{"compound": "Y₄SiTe₂Se", "space_group": "P2/m, monoclinic", "method": "r2SCAN+rVV10", "absorption cross section per unit volume of a small sphere in water from 400 to 700 nm [μm²/μm³]": 16, "absorption cross section per unit volume of a small sphere in water from 700 to 1350 nm [μm²/μm³]": 13}